When a C atom (bonded to 2 H, C and Zn) of intact adsorbed ZnEt2 on clean monoclinic ZrO$_2$($\bar{1}$11) surface (coverage = 0.75/nm2) is calculated with PBEsol ΔSCF on r2SCAN+rVV10 geometries (remark: its lab check passed, but had no case like this), the binding energy E$_b$ of the carbon 1s level with respect to the vacuum level of the surface without adsorbates (calibrated to one measured line) is 288.84 eV.